First-principles data

We ran RPBE//r2SCAN+rVV10 on the reaction H2 → H* + H* on pristine Ru(0001) (slab cell with a surface area of 1.01 nm²) (remark: r2SCAN+rVV10 missed its lab check on barriers) and found that its transition-state energy relative to the separated reactants is -0.24 eV. When the reaction Si-N + HF → Si-F + H-N of one molecule with one Si-N bond in hydrogenated amorphous silicon nitride (a-SiN:H, 20 at.% H, Si44N62H26 supercell) (one representative scissile bond (1.76 Å), attacked Si centre bound to 4 N, leaving-group N bound to 1 H and 2 Si at 103° and 121° to the scissile bond) is calculated with PBE0-D3(BJ) on r2SCAN+rVV10 geometries (remark: barely checked against measurements; the glass is a bond-switching model; probably about 0.2 eV too low, to judge by coupled cluster on molecules; the attacked bond doesn't fully break), the barrier height ΔE‡ relative to the infinitely separated molecule and glass is 0.76 eV and the barrier to reaction from the molecule's energetically most favourable state beside the bond is 0.81 eV. When the reaction O-H* + Ru(cymene)(chd) → O-Ru(chd)(cymene·H)* (Ru(cymene)(chd) = (1,3-cyclohexadiene)(p-cymene)ruthenium) at a full inhibitor layer of acetic acid (bound by AcOH + OH* → C2H3O2* + H2O; 0.7 per nm²) on methylated amorphous SiO2 with 2.8 Si-CH3/nm² and 1.4 OH/nm² (model of SiOCH) (slab cell with a surface area of 1.45 nm²) is calculated with HSE06-D3(BJ)//r2SCAN+rVV10 (remark: not checked against measurements; an unconfirmed saddle; one patch of a glass that a learned potential made; the slab may have a lower form), the transition-state energy relative to the separated reactants is 1.49 eV, the surface reaction barrier starting from the adsorbed state is 2.38 eV and the ΔETS = ETS(with inhibitor) − ETS(without inhibitor), best site on each surface is 0.65 eV. When the reaction ethanedithiol → C2H5S2* + H* (by S-H scission, with the H going to the surface's N; ethanedithiol = 1,2-ethanedithiol) on bare TiN(100) (1.16 nm² cell) is calculated with RPBE//r2SCAN+rVV10 (remark: r2SCAN+rVV10 missed its lab check on barriers), the transition-state energy relative to the separated reactants is 0.25 eV.